First-principles data

At the r2SCAN meta-GGA level, BaTaSbO6 (P-31c) shows a shortest Sb–O distance of 1.99 Å, a shortest Ta–O distance of 2.00 Å and a shortest Ba–O distance of 2.73 Å.

According to r²SCAN+rVV10, C18H32CuN2O8P2 (P-1, no. 2) has a shortest H–O distance of 0.97 Å, a shortest H–C distance of 1.08 Å, a shortest N–C distance of 1.34 Å, a nearest-neighbour spacing d(C–C) of 1.38 Å, a shortest P–O distance of 1.52 Å and a shortest Cu–O distance of 1.97 Å.